Calculated properties

Formula & Symmetry & System & Method & Remark & Result \\
\hline
Sn$_8$As$_6$SeS & #71 & - & DFT (PBEsol) & - & DOS near E$_F$ (about ±0.4 eV) 0.437 states/eV per atom; frequency of the highest optical mode at Γ in the computed cell 164.8 cm⁻¹; E$_{mix}$ (ref. Sn$_4$As$_3$S and Sn$_4$As$_3$Se, both Cmmm) 1.006 meV/atom \\
VTa$_3$N$_3$ & #42 & - & BEEF-vdW & - & DOS near E$_F$ (about ±0.4 eV) 0.495 states/eV per atom \\
Au$_8$Ni$_4$Ba & #139 & neutral Ni$_{\mathrm{i}}$, calculated in a cell of 26 atoms & r²SCAN+rVV10 & - & DOS near E$_F$ (about ±0.4 eV) 0.846 states/eV per atom \\
WIrO$_5$ & #38 & N$_{\mathrm{O}}$ (next to 2 W), with 2.86% nitrogen & r²SCAN+D3(BJ) & - & DOS near E$_F$ (about ±0.4 eV) 0.239 states/eV per atom \\
Ni$_2$TiHfGe$_4$ & #99 & Zr$_{\mathrm{Hf}}$, 1 out of 4 & r2SCAN meta-GGA & - & DOS near E$_F$ (about ±0.4 eV) 0.643 states/eV per atom \\
AlRu$_4$Sc$_2$Mg & #123 & - & HSE03 & - & DOS near E$_F$ (about ±0.4 eV) 0.745 states/eV per atom \\
Y$_4$C$_5$ & #55 & Ge$_{\mathrm{C}}$ (site 3 of 3), 1 out of 20 & DFT-LDA & - & DOS near E$_F$ (about ±0.4 eV) 0.332 states/eV per atom \\
Ga$_3$MgCa$_4$ & #123 & Al$_{\mathrm{Ga}}$ (site 1 of 3), 1 out of 12 & DFT (PBEsol) & - & DOS near E$_F$ (about ±0.4 eV) 0.488 states/eV per atom \\
Ir2RhGa4 & I4/mmm & - & HSE06 hybrid DFT & - & DOS near E$_F$ (about ±0.4 eV) 0.322 states/eV per atom \\
Sc3As2Te & P63/mmc & Se substituting for Te, 1 in 8 & r2SCAN meta-GGA & - & DOS near E$_F$ (about ±0.4 eV) 0.299 states/eV per atom \\
Al$_7$In$_6$ & #166 & - & HISS & doubtful & DOS near E$_F$ (about ±0.4 eV) 0.333 states/eV per atom \\
D022 TaAl3 & I4/mmm & - & r²SCAN+SOC & - & DOS near E$_F$ (about ±0.4 eV) 0.164 states/eV per atom \\
NiCr$_2$B$_2$ & #127 & N$_{\mathrm{B}}$, 1 out of 16 & HSE06 hybrid DFT & - & DOS near E$_F$ (about ±0.4 eV) 0.456 states/eV per atom \\
CoLa$_3$ & #62 & - & HSE06 hybrid DFT & - & DOS near E$_F$ (about ±0.4 eV) 0.840 states/eV per atom \\
W$_3$Nb$_2$TaC$_3$ & #156 & - & DFT (PBEsol) & - & DOS near E$_F$ (about ±0.4 eV) 0.356 states/eV per atom \\
BaSrCaFeO6 & F-43m & neutral O vacancy, 30-atom cell & r2SCAN meta-GGA & - & DOS near E$_F$ (about ±0.4 eV) 0.296 states/eV per atom; spin polarisation of the electronic states near the Fermi level -59.51 %; net magnetic moment of the simulation cell (spin only) 10 μ_B; maximum local spin moment 2.454 μ_B \\
Sc3Cu2Zn & P4/mmm & Pd substituting for Cu, 25% Pd & revTPSS & - & DOS near E$_F$ (about ±0.4 eV) 0.792 states/eV per atom \\
V3Ga2N & P4132 & C substituting for N, 25% C & r²SCAN+D3(BJ)-ATM & - & DOS near E$_F$ (about ±0.4 eV) 0.555 states/eV per atom \\
InAg$_2$Mg$_8$ & #44 & - & optB88-vdW & - & DOS near E$_F$ (about ±0.4 eV) 0.333 states/eV per atom \\
V$_2$Mo$_2$S$_5$Te$_3$ & #156 & - & optB88-vdW & - & DOS near E$_F$ (about ±0.4 eV) 0.401 states/eV per atom; spin polarisation of the electronic states near the Fermi level -22.40 %; maximum local spin moment 0.771 μ_B \\
4Hb-TaSe$_2$ & #194 & Cu$_{\mathrm{Ta}}$ (site 2 of 2), 1 out of 12 & r²SCAN+D3(BJ) & - & DOS near E$_F$ (about ±0.4 eV) 0.542 states/eV per atom \\
Pd$_6$NiV & #123 & - & HSE06 hybrid DFT & - & DOS near E$_F$ (about ±0.4 eV) 0.674 states/eV per atom \\
RuZrSi & #9 & - & HSE06 hybrid DFT & - & DOS near E$_F$ (about ±0.4 eV) 0.290 states/eV per atom \\
W7Mo & P-4m2 & - & rev-vdW-DF2 & - & DOS near E$_F$ (about ±0.4 eV) 0.468 states/eV per atom \\
Al$_3$V$_2$ & #213 & - & r²SCAN+D3(BJ)-ATM & - & DOS near E$_F$ (about ±0.4 eV) 0.774 states/eV per atom \\
Co$_6$Ti$_5$Sc & #71 & neutral Sc$_{\mathrm{Co}}$ (next to 6 Co, 1 Sc and 7 Ti), calculated in a cell of 24 atoms & r²SCAN+rVV10 & - & DOS near E$_F$ (about ±0.4 eV) 0.696 states/eV per atom; spin polarisation of the electronic states near the Fermi level 33.37 %; net magnetic moment of the simulation cell (spin only) 6.559 μ_B; maximum local spin moment 1.342 μ_B \\
PtCa$_2$SrBa & #123 & - & rMS-RPBEl & - & DOS near E$_F$ (about ±0.4 eV) 0.795 states/eV per atom \\
Cu$_3$AsS$_4$ & #215 & Sn$_{\mathrm{As}}$, 1 out of 4 & r²SCAN-L & - & DOS near E$_F$ (about ±0.4 eV) 0.411 states/eV per atom \\
Y$_6$C$_2$N & #12 & neutral V$_{\mathrm{C}}$, calculated in a cell of 36 atoms & DFT-LDA & doubtful: the average over energy may be far from the value at the Fermi level itself, and can even change the other way & DOS near E$_F$ (about ±0.4 eV) 0.892 states/eV per atom \\
SnOs$_2$W & #123 & - & DFT (PBEsol) & - & DOS near E$_F$ (about ±0.4 eV) 0.718 states/eV per atom \\
CoIrTi$_4$ & #123 & - & r2SCAN meta-GGA & - & DOS near E$_F$ (about ±0.4 eV) 0.634 states/eV per atom; spin polarisation of the electronic states near the Fermi level 3.62 %; maximum local spin moment 1.113 μ_B \\
Zr6CuBi2 & P31m & - & BEEF-vdW & - & DOS near E$_F$ (about ±0.4 eV) 0.872 states/eV per atom \\